According to r²SCAN, a Ga atom (bonded to 3 O and 1 H; to 4 O without the defect; 1.73 Å from the defect) at an O vacancy holding two H (charge 0; as two H on metals; the missing O was bonded to 3 Ga; nearest metals Ga at 1.8 Å, Ga at 2.1 Å, Ga at 2.2 Å, Zn at 3.4 Å and Ga at 3.5 Å) in gallium zinc oxide (amorphous, 2 Ga per 1 Zn) (remark: not checked against measurements; a learned potential made the glass; with the core hole its sign may differ) has a Ga 1s XPS binding energy shift (initial-state approximation) referenced to the mean of all Ga sites in the defect-free film of 0.66 eV and an initial-state contribution to the Ga 1s binding energy shift, referenced to the same atom with no defect present of 0.35 eV.
At the r²SCAN level, a Ga atom (bonded to 5 O; 2.59 Å from the defect) at interstitial H (charge +1; as a hydroxyl; nearest metals Ga at 2.5 Å, In at 2.6 Å, Ga at 2.6 Å, In at 2.6 Å and Ga at 2.7 Å) in indium gallium oxide (amorphous, 1 In per 5 Ga) (remark: not checked against measurements; a learned potential made the glass; without the cell's charged background, about 0.2 eV higher per unit of positive charge; with the core hole its sign may differ) shows a Ga 1s XPS binding energy shift (initial-state approximation) referenced to the mean of all Ga sites in the defect-free film of 0.43 eV and an initial-state contribution to the Ga 1s binding energy shift, referenced to the same atom with no defect present of 0.17 eV.
At the r²SCAN level, a Ga atom (with a share of the trapped electrons; neighbours O at 1.89, 1.92 and 1.98 Å; nearest metal Ga at 2.50 Å; 4.75 Å from the defect) at interstitial H (charge -1; as a hydroxyl; nearest metals Ga at 2.4 Å, Ga at 2.4 Å, Ga at 2.9 Å, Ga at 3.3 Å and Ga at 3.4 Å) in amorphous Ga2O3 (remark: not checked against measurements; a learned potential made the glass; metals trap two of the electrons; includes a lasting rearrangement of the glass; without the cell's charged background, about 0.2 eV higher per unit of positive charge; with the core hole its sign may differ) shows a Ga 1s XPS binding energy shift (initial-state approximation) referenced to the mean of all Ga sites in the defect-free film of -0.15 eV and an initial-state contribution to the Ga 1s binding energy shift, referenced to the same atom with no defect present of -0.19 eV.
According to r²SCAN, a Ga atom (with a share of the trapped electrons; neighbours O at 1.85, 1.97 and 2.01 Å; nearest metal Ga at 2.51 Å; 1.44 Å from the defect) at an O vacancy (charge 0; the missing O was bonded to 3 Ga; nearest metals Ga at 1.3 Å, Ga at 1.4 Å, Ga at 3.0 Å, Ga at 3.2 Å and Ga at 3.5 Å) in gallium zinc oxide (amorphous, 5 Ga per 1 Zn) (remark: not checked against measurements; a learned potential made the glass; includes a lasting rearrangement of the glass; with the core hole its sign may differ) has a Ga 1s XPS binding energy shift (initial-state approximation) referenced to the mean of all Ga sites in the defect-free film of 0.28 eV and an initial-state contribution to the Ga 1s binding energy shift, referenced to the same atom with no defect present of -0.07 eV.
At the r²SCAN level, a Ga atom (bonded to 4 O; 3.21 Å from the defect) at interstitial H (charge -1; as a hydroxyl; nearest metals Zn at 2.4 Å, Ga at 2.5 Å, In at 2.6 Å, Zn at 2.7 Å and Zn at 2.7 Å) in amorphous In-Ga-Zn oxide (In:Ga:Zn = 1:4:1) (remark: not checked against measurements; a learned potential made the glass; it may ionize in a larger cell; metals trap two of the electrons, and in HSE06 such forms are almost never as stable as charge +1; without the cell's charged background, about 0.2 eV higher per unit of positive charge; with the core hole its sign may differ) shows a Ga 1s XPS binding energy shift (initial-state approximation) referenced to the mean of all Ga sites in the defect-free film of -0.24 eV and an initial-state contribution to the Ga 1s binding energy shift, referenced to the same atom with no defect present of -0.14 eV.
At the r²SCAN level, a Ga atom (bonded to 4 O; 3.29 Å from the defect) at interstitial H (charge -1; as a hydroxyl; nearest metals Zn at 2.5 Å, Zn at 2.6 Å, Zn at 3.0 Å, Ga at 3.0 Å and Zn at 3.2 Å) in gallium zinc oxide (amorphous, 1 Ga per 1 Zn) (remark: not checked against measurements; a learned potential made the glass; metals trap two of the electrons; without the cell's charged background, about 0.2 eV higher per unit of positive charge; with the core hole its sign may differ) shows a Ga 1s XPS binding energy shift (initial-state approximation) referenced to the mean of all Ga sites in the defect-free film of -0.25 eV and an initial-state contribution to the Ga 1s binding energy shift, referenced to the same atom with no defect present of -0.03 eV.